Calculated properties

Compound; Symmetry; Theory; Result
Ta3Nb2Ir15; R-3m; r2SCAN; incompressibility 345 GPa
Ca2YP; Pmmn; r2SCAN; calculated E_gap 0.00 eV